Simulation summary

HISS run on Mg2Cd3S4Te (space group R3m), (11-20) facet, film 8.3 angstroms in thickness (remark: doubtful: it includes the strain energy of another functional's geometry) finished: γ_surf = 0.4 J/m²
PBEsol run on Co3Pd2 (space group P63/mmc) finished: DOS within ~0.4 eV of EF = 0.986 states/eV per atom, spin polarisation in the vicinity of the Fermi level = -65.22 %, G_Hill = 93.75 GPa, Hill Young's modulus EH = 246.0 GPa, C11 = 360.4 GPa, C12 = 157.8 GPa
HSEsol run on Ta2TiPt2Se10 (space group P1) finished: DOS within ~0.4 eV of EF = 0.233 states/eV per atom
r2SCAN run on PtNb2S6, two-dimensional (2D) nanosheet finished: lattice parameter a = 3.289 Å, cell length b = 18.18 Å, thickness t measured between outermost atomic centres = 3.638 Å
vdW-DF-cx run on tetragonal SrCuO2, Ga dopant on a Cu site, 1/8 substitution (remark: doubtful: it includes the strain energy of another functional's geometry) finished: substitutional energy = -1.9 eV
PBEsol run on PtNi3 (space group R-3m), (10-10) facet, film 5.3 angstroms in thickness finished: work function = 5.1 eV
rVV10 run on Pt4S3Te5 (space group P3m1), neutral Pt vacancy (site 4 of 4), 36-atom cell finished: DOS within ~0.4 eV of EF = 0.436 states/eV per atom
HSE06 run on PtAgCu2 (space group I4/mmm) finished: DOS within ~0.2 eV of EF = 0.191 states/eV per atom, average band velocity magnitude at EF = 12.03 10⁵ m/s